We ran optB88-vdW//rev-vdW-DF2 on SiH3CH3* on Ni/Si-terminated NiSi(111) precovered with 8.6 CO/nm² (cell cross-section 1.16 nm^2) (remark: the same calculation in rev-vdW-DF2 missed its lab check on clean surfaces; the surface itself rearranges) and found that its E_ads (negative if bound) is -0.46 eV and its adsorption energy penalty vs. the clean surface (positive = weaker binding) is -0.05 eV. We ran B2GP-PLYP-D3(BJ)//ωB97X-D3(BJ) on gaseous V(NtBu)Br3 (name: tribromo(tert-butylimido)vanadium) (remark: not checked against measurements; the double hybrid and the other functionals disagree) and found that its electron affinity (vertical) is 1.38 eV. We ran HSE06 on r²SCAN geometries on a Zn atom (bonded to 4 O at 1.89 to 2.34 Å) in amorphous In-Ga-Zn oxide (In:Ga:Zn = 2:3:1) (defect-free, quenched sample 3) (remark: such values missed their lab check; a learned potential made the glass) and found that its ⁶⁷Zn NMR quadrupolar coupling parameter C_Q is 30.0 MHz. When the recoil ejection of Mo from the surface of initially adsorbate-free Mo(100) slab with N added at an areal density of 7.6 nm⁻² (outward normal recoil of Mo (9 Mo-Mo, 4 Mo-N surface bonds, depth 0.35 Å below the top atom), cell area 0.79 nm², 0 K) is calculated with r²SCAN molecular dynamics (remark: not checked against measurements), the estimated outward kinetic energy of the ejected Mo atom after a recoil of 7.991 eV is 0.43 eV and the estimated outward kinetic energy of the ejected Mo atom after a recoil of 10.84 eV is 3.45 eV. When boron substituted on a Si site at the CSL interface between C54-type TiSi2(001) and N-terminated TiN(111) (one solute per 1.38 nm² of interface, 7:19 surface-cell match, rotation angle 4.2°, TiN under -3.1% and -3.6% in-plane strain, a shortest, c longest) is calculated with RPBE (remark: the same calculation in r2SCAN missed its lab check; an idealized interface, with no sites tried inside the TiN; may depend strongly on the coverage; the host has moments that may be an artifact; the conductor would break within itself first; the fracture surfaces are metastable), the free-surface minus interface segregation energy per solute atom (Rice-Wang, negative = embrittling), with the solute on the TiSi2 fracture surface is -0.02 eV. When anatase-phase TiO2 with 1 Ti replaced by Al and 1 O replaced by Cl in a cell of 16 formula units (energetically preferred among sampled configurations, mechanically free, P1 structure, axes a ≤ b of the anatase parent cell) is calculated with r²SCAN+rVV10 (remark: this method missed its lab check; the cell is polar, so this may be a frozen ferroelectric's response), the fractional soft-mode contribution to ε_ion along a is 0.27. We ran rev-vdW-DF2 on a single Pt-for-Si substitution 3.4 Å under the mixed Si–Ti termination of TiSi(210) (axes labelled so that b < c < a) and found that its perpendicular height of platinum measured from the outermost atoms of the clean surface is -3.32 angstrom, its distance of Pt from the ideal lattice position is 0.05 angstrom, its shortest d(Pt–Si) is 2.39 angstrom, its shortest d(Pt–Ti) is 2.56 angstrom, its atoms-in-molecules (AIM) charge of platinum is -2.06 e and its maximum host-atom displacement Δr_max is 0.08 angstrom. We ran binary-encounter-Bethe (BEB) theory on G0W0 levels//ωB97X-D3(BJ) on gaseous AlH(NiPr2) (name: (diisopropylamido)hydridoaluminium) (remark: this method missed its lab check) and found that its maximum total electron-impact ionization cross section is 24.1 Å². We ran r²SCAN on a Ga atom (bonded to 4 O; to 5 O without the defect; 3.74 Å from the defect) at an O vacancy holding two H (charge +2; as one H on metal and a hydroxyl; the missing O was bonded to 3 Ga; nearest metals Ga at 1.6 Å, Ga at 2.6 Å, Ga at 3.0 Å, Ga at 3.3 Å and Ga at 3.3 Å) in amorphous gallium-zinc oxide (5:1 Ga:Zn) (remark: such values missed their lab check; a learned potential made the glass; the sign means little, as η is near 1) and found that its ⁷¹Ga NMR quadrupolar coupling parameter C_Q is -12.9 MHz and its η (EFG) is 0.92. We ran r²SCAN+rVV10//rev-vdW-DF2 on the CHNH2 adsorbate on the Al/Ru-terminated RuAl(110) facet (remark: the same calculation in rev-vdW-DF2 missed its lab check; the slab's lower magnetic state isn't used) and found that its formation energy (gas-phase references: CH4, NH3, H2) is 0.68 eV. We ran r²SCAN on an In atom (bonded to 5 O; to 6 O without the defect; 2.42 Å from the defect) at an O vacancy (charge +2; the missing O was bonded to 2 In and 2 Zn; nearest metals In at 2.2 Å, Zn at 2.2 Å, In at 2.4 Å, Zn at 2.5 Å and Zn at 3.2 Å) in amorphous indium-zinc oxide (1:5 In:Zn) (remark: such values missed their lab check, which had only other elements; a learned potential made the glass; the structure isn't a minimum in HSE06) and found that its ¹¹⁵In quadrupolar coupling constant C_Q is 162 MHz and its η (EFG) is 0.89. We ran r²SCAN on an O atom (bonded to 2 In and 1 Ga at 1.82 to 2.09 Å) in amorphous In-Ga-Zn oxide (In:Ga:Zn = 3:1:1) (defect-free, quenched sample 7) (remark: such values missed their lab check; a learned potential made the glass) and found that its ¹⁷O NMR quadrupolar coupling parameter C_Q is 5.08 MHz and its η (EFG) is 0.23. We ran r²SCAN + T-matrix and Boltzmann transport on a Be atom occupying a Sn lattice site (Be_Sn) in cassiterite (tin dioxide) (charge state -2, off-center Be, free-carrier scattering neglected, defect concentration 1×10²⁰ cm⁻³, directionally averaged) (remark: this method missed its lab check on dopants that give free carriers; the defect's scattering is probably a little low) and found that its phonon thermal conductivity at 300 K with mean free paths limited to 20 nm by boundary scattering is 8.94 W/(m·K), its phonon thermal conductivity at 300 K with mean free paths limited to 100 nm by boundary scattering is 14.4 W/(m·K) and its phonon thermal conductivity at 300 K with mean free paths limited to 1000 nm by boundary scattering is 21.1 W/(m·K). When a Cl atom (in ClSi; bonded to Si) of reacted SiCl4 (split into ClSi (on Ta) and 3 × Cl (on Ta)) on pristine tantalum (110) substrate (adsorbed at a surface density of 0.81 × 10¹⁴ per cm²) is calculated with RPBE ΔSCF on r²SCAN+rVV10 geometries (remark: its lab check passed, but had no case like this; other products may be lower), the Cl 2p3/2 binding energy (referenced to the Fermi level, calibrated to one measured line) is 198.92 eV. We ran PBEsol on HSE06 geometries on a Sn–Ta defect pair (Sn_Hf–Ta_Hf) in baddeleyite-type hafnium oxide (charge 0, spin 1/2, about C1 symmetry, nucleus: Sn with 7 O at 2.05 to 2.44 Å, part of the defect and with the most spin) (remark: this charge is never the stable one; the isotropic part lacks core polarization) and found that its Fermi contact term of the ¹¹⁹Sn hyperfine interaction is -20958 MHz and its A_dip(¹¹⁹Sn) (A∥ = A_iso + 2A_dip) is -46.8 MHz. When the binding of C6H4O2²⁻ to [V(H2O)6]³⁺ in water to give [V(C6H4O2)(H2O)4]⁺ and 2 H2O (ligand, in any protonation state: catecholate) is calculated with ωB97M-V/SMD//B3LYP-D4 with no outer waters (remark: this method missed its lab check; the method's mean absolute error on like measurements is 9.3 log units), the log10 K_assoc at T = 25 °C is 45.0 and the standard Gibbs free energy change for the reaction at 25 °C is -256.9 kJ mol⁻¹. We ran rev-vdW-DF2 on the band of the O-H stretch of hydrogen-bonded OH bonded to Si (2 modes per cell) at the reacting site after the step O-MoCl4* + N2H4 → O-MoCl3(NHNH2)* + HCl (earlier: MoCl5 binds at O-H and loses Cl as HCl) on α-cristobalite SiO2(101) with a single-silanol density of 4.9 nm⁻² (supercell cross-section 1.6 nm²) (remark: not checked against measurements; the product may have lower forms) and found that its per-cell infrared absorption intensity for light polarized normal to the surface is 300 km/mol. When Ca on Ga's site next to interstitial Li in wurtzite GaN [P63mc] (in its lowest form at each charge) is calculated with r²SCAN (remark: not checked against measurements), the minimum principal component of the elastic dipole tensor, charge state +1, Fermi level at the valence band maximum (positive for expansion) is 12.5 eV, the middle of the three eigenvalues of the elastic dipole P, charge state q = +1, Fermi level pinned at the VBM, P > 0 for expansion is 19.6 eV and the elastic dipole tensor, max. principal value (q = +1, E_F at VBM, > 0 for expansion) is 22.1 eV. When a Ga atom (bonded to 4 O; 2.62 Å from the defect) at an O vacancy holding one H (charge +1; as H on metal; the missing O was bonded to 3 Ga; nearest metals Ga at 1.9 Å, Ga at 2.2 Å, Ga at 2.6 Å, Ga at 2.7 Å and Ga at 2.9 Å) in am-Ga2O3 is calculated with r²SCAN (remark: such values missed their lab check; a learned potential made the glass), the ⁷¹Ga NMR quadrupolar coupling parameter C_Q is 27.8 MHz and the η (EFG) is 0.70. When an Al–F defect pair (Al_Zr–F_O) in monoclinic zirconia (charge +1, spin 1/2, on the O site with 3 Zr at a mean 2.09 Å, about C1 symmetry, nucleus: Zr with 7 O at 2.03 to 2.32 Å, 2.13 Å from the atom with the most spin) is calculated with r²SCAN on HSE06 geometries (remark: a lower, rearranged state exists), the quadrupolar coupling constant of ⁹¹Zr is -28.4 MHz and the N↑ − N↓ in the atom's Voronoi cell is -0.016 electrons. When a substitutional H on an O site in amorphous indium aluminum oxide (In/Al = 2/1) (avg. over sites) is calculated with DD-PBE0 (remark: a learned potential made the glass; not checked against measurements), the E_a,min of the single hop from H on metal to hydroxyl, q = +1 is 1.15 eV. When a W interstitial defect (W_i) in antimonselite (antimony selenide) (under the most favourable growth conditions for the dopant, Δμ_W = -0.88 eV relative to the elemental phase) is calculated with r²SCAN+rVV10 with HSE06 band edges (remark: a lower state may be missing; not checked against measurements), the E_f(q = +5, E_F = E_VBM) is -0.56 eV, the E_f(q = +4, E_F = E_VBM) is -0.02 eV, the E_f(q = +3, E_F = E_VBM) is 0.60 eV, the E_f(q = +1, E_F = E_VBM) is 2.42 eV, the E_f(q = 0, E_F = E_VBM) is 3.20 eV and the E_f(q = -1, E_F = E_VBM) is 4.22 eV. When a C–N defect pair (C_O–N_O) in ordered Hf0.5Zr0.5O2 [Pc] (polar orthorhombic phase, Hf and Zr in alternate (001) planes, charge 0, spin 1/2, on the O site with 2 Hf and 2 Zr at a mean 2.19 Å and the O site with 2 Hf and 2 Zr at a mean 2.19 Å, about C1 symmetry, nucleus: Zr with 6 O at 2.01 to 2.77 Å, 1 N at 2.17 Å and 1 C at 2.20 Å, 2.2 Å from the atom with the most spin) is calculated with HSE (remark: the isotropic part is numerically unsure by about 3 MHz; the isotropic part lacks core polarization), the isotropic hyperfine parameter a for zirconium-91 is 8.66 MHz. When Be on Re's site at the I2 stacking fault on (0001) in Re [P63/mmc] is calculated with RPBE on r²SCAN geometries (remark: not checked against measurements; the reference site may not be converged), the E_seg at the site nearest the fault plane, negative for binding is 0.189 eV and the E_seg at the most stable site near the fault, negative for binding is 0.026 eV. We ran HSE06 on r²SCAN geometries on an O atom (bonded to 2 In and 2 Zn; 3.02 Å from the defect) at two interstitial H from a split H2 (charge 0; as one H on metal and a hydroxyl; the metals nearest to either H are Zn at 1.6 Å, Zn at 2.4 Å, In at 2.5 Å, Zn at 2.6 Å and In at 2.7 Å) in amorphous indium-zinc oxide (2:1 In:Zn) (remark: such values missed their lab check; a learned potential made the glass) and found that its ¹⁷O NMR quadrupolar coupling parameter C_Q is -2.13 MHz. We ran optB88-vdW//rev-vdW-DF2 on the reaction TiCpCl3* + H* → TiCpCl2* + HCl* on Al-terminated γ-TiAl(110) precovered with 6.6 H per nm² (cell cross-section 1.37 nm^2) (remark: the same calculation in rev-vdW-DF2 missed its lab check on clean surfaces' barriers; the layer has a lower arrangement that the search missed; the path's real top is probably higher; only an estimate, as no saddle converged; it binds differently on the clean surface; the clean surface's value is doubtful) and found that its change in transition-state energy from the clean surface, with both energies relative to the gas is 0.06 eV. When Cd on N's site in TaN [P-6m2] is calculated with PBEsol on r²SCAN geometries (remark: not checked against measurements; a structure wasn't relaxed in its final electronic state; may not be converged with the cell's size), the Cd impurity formation energy, referenced to bulk Cd and N2 is 13.56 eV. When a Sn–vacancy defect pair (Sn_In–V_Zn) in monoclinic InGaZnO4 (IGZO) [P2/m] (cations ordered, In site, first shell of 6 O with mean distance 2.19 Å, m_tot = 1 μB at q = 0 and 0 μB at q = -1) is calculated with DD-r²SCAN (remark: one charge is never the lowest (negative U)), the ε(0/−1) − E_v is 1.54 eV and the E_c − ε(0/−1) is 2.55 eV. We ran r²SCAN on a Ga atom (bonded to 4 O; 3.54 Å from the defect) at an O vacancy (charge +2; the missing O was bonded to 4 Zn; nearest metals Zn at 2.0 Å, Zn at 2.2 Å, Zn at 2.6 Å, Zn at 2.9 Å and Zn at 3.3 Å) in amorphous gallium-zinc oxide (1:5 Ga:Zn) (remark: not checked against measurements; a learned potential made the glass; without the cell's charged background, about 0.2 eV higher per unit of positive charge; with the core hole its sign may differ) and found that its initial-state Ga 1s core-level shift (CLS) from the mean Ga binding energy in the defect-free film is 0.36 eV and its change in the atom's initial-state Ga 1s binding energy on introducing the defect is 0.25 eV. When one additional C atom incorporated in an amorphous W4N matrix (one cell, ground-state site, nearest neighbors W at 2.05, 2.06, 2.15, 2.17, 2.31 and 2.36 Å, without ZPE correction) is calculated with PBEsol on rescaled r²SCAN geometries (remark: not checked against measurements; the glass itself settled at a site, which makes this unsure; a cell of the glass isn't fully settled; a most stable site has a host atom moved to another place, and a lower one may have been missed; a learned potential made the glass), the solution energy at the most stable site per atom, relative to diamond is -0.75 eV. When a Bi–S defect pair (Bi_Si–S_Si) in silicon-I (minimum-energy configuration at every charge state) is calculated with HSE, the lowest eigenvalue of the elastic dipole tensor in charge state 0 (positive for lattice expansion) is 4.4 eV, the intermediate eigenvalue of the elastic dipole tensor in charge state 0 (positive for lattice expansion) is 4.4 eV and the highest principal component of the elastic dipole tensor, P_max (charge state 0, positive for expansion of the host) is 13.1 eV. We ran r²SCAN on HSE06 geometries on an Ir atom occupying a Si lattice site (Ir_Si) in zinc-blende silicon carbide (3C polytype, charge 0, spin 1/2, about Cs symmetry, nucleus: C with 4 Si at 1.88 to 1.89 Å, 4.77 Å from the atom with the most spin, mean of 2 alike, the highest in isotropic coupling's size of 4 such) (remark: probably depends on the cell's size; in a test radical the isotropic part was over 25% off the all-electron value) and found that its isotropic HFCC for ¹³C is 16.0 MHz and its dipolar ¹³C hyperfine coupling constant T (A∥ = a_iso + 2T) is 0.75 MHz.